First-principles data

| Compound | Space group | System | Method | Remark | Result |
|---|---|---|---|---|---|
| CoNiGeSi | #25 | - | PBEsol | - | density of states within about 0.2 eV of the Fermi level 0.425 states/eV per atom; mean Fermi velocity 3.647 10⁵ m/s; spin polarisation near the Fermi level -32.46 %; largest spin moment on one atom 0.328 μB |
| VSnS4 | C2/m | sheet, 1 layer | LDA | - | density of states within about 0.2 eV of the Fermi level 0.399 states/eV per atom; spin polarisation near the Fermi level 57.52 %; largest spin moment on one atom 0.834 μB |
| Mg6MnGa2 | P-62m | (10-10) surface, 13.9 Å film | HSE06 | not the ground state | density of states within about 0.2 eV of the Fermi level 0.423 states/eV per atom; largest spin moment on one atom 4.464 μB |
| Y₆CSe₅ | #12 | (010) surface, 17.8 Å thick | PBEsol | - | density of states within about 0.2 eV of the Fermi level 0.523 states/eV per atom |
| V₈Ru | #139 | - | N12 | - | density of states within about 0.2 eV of the Fermi level 1.311 states/eV per atom |
| ordered Cd₀.₈Hg₀.₂O | #87 | (001) surface, 4.7 Å thick | N12 | - | density of states within about 0.2 eV of the Fermi level 0.204 states/eV per atom |
| Rh2Pd7 | P-31m | (10-10) surface, 8.2 Å film | r2SCAN | - | density of states within about 0.2 eV of the Fermi level 1.880 states/eV per atom |
| Y₅Bi₄Se | #87 | (100) surface, 14.5 Å thick | HISS | - | density of states within about 0.2 eV of the Fermi level 0.205 states/eV per atom |
| YSc₄Pd₅ | #123 | (110) surface, 4.7 Å thick | HSE06 | - | density of states within about 0.2 eV of the Fermi level 0.582 states/eV per atom |
| Sc4TiN5 | I4/mmm | (110) surface, 6.6 Å film | r2SCAN | - | density of states within about 0.2 eV of the Fermi level 0.167 states/eV per atom |
| Ba3CaMg2 | P4/mmm | (101) surface, 8.2 Å film | r²SCAN+SOC | - | density of states within about 0.2 eV of the Fermi level 1.119 states/eV per atom |
| YTi₂Co₃ | #123 | (110) surface, 10.5 Å thick | r2SCAN | - | density of states within about 0.2 eV of the Fermi level 0.899 states/eV per atom |
| InGaBi2 | C2/m | (110) surface, 8.5 Å film | PBEsol | doubtful | density of states within about 0.2 eV of the Fermi level 0.500 states/eV per atom |
| ThSe | #221 | (110) surface, 5.1 Å thick | r²SCAN+SOC | doubtful | density of states within about 0.2 eV of the Fermi level 0.953 states/eV per atom |
| LiMoOsAl | #216 | - | PBEsol | - | density of states within about 0.2 eV of the Fermi level 0.132 states/eV per atom; shear modulus (Hill average) 100.5 GPa; Young's modulus (Hill average) 258.4 GPa; elastic constant C11 283.8 GPa; elastic constant C12 159.9 GPa; elastic constant C44 138.9 GPa |
| Sr2Ni3 | - | (110) film, about 9 Å thick | optB88-vdW | - | density of states within about 0.2 eV of the Fermi level 1.014 states/eV per atom |
| PbS₂ | - | (010) surface slab, t ≈ 10 Å, outermost Pb atoms replaced with Mn | LDA | - | density of states within about 0.2 eV of the Fermi level 0.301 states/eV per atom; spin polarisation near the Fermi level -21.49 %; largest spin moment on one atom 4.155 μB |
| V₂Pd₃ | #63 | - | r2SCAN | - | density of states within about 0.2 eV of the Fermi level 1.242 states/eV per atom |
| AuZn₄Ga | #123 | (110) surface, 4.8 Å thick | HSE06 | doubtful | density of states within about 0.2 eV of the Fermi level 0.339 states/eV per atom |
| Pt₂Cu | - | (0001) surface slab, t ≈ 13 Å, outermost Pt atoms replaced with Pd | MS0 | doubtful | density of states within about 0.2 eV of the Fermi level 0.920 states/eV per atom |
| TiPdP | #62 | (001) surface, 3.6 Å thick | PBEsol | - | density of states within about 0.2 eV of the Fermi level 1.207 states/eV per atom |
| BaPd2Al5 | Immm | (010) surface, 7.3 Å film | r2SCAN | - | density of states within about 0.2 eV of the Fermi level 0.612 states/eV per atom |
| V2Mo5 | C2/m | (001) surface, 6.8 Å film | r2SCAN | - | density of states within about 0.2 eV of the Fermi level 0.949 states/eV per atom |
| FePtCu₂ | #119 | (100) surface, 5.5 Å thick | HSE06 | - | density of states within about 0.2 eV of the Fermi level 0.339 states/eV per atom; spin polarisation near the Fermi level -14.29 %; largest spin moment on one atom 3.600 μB |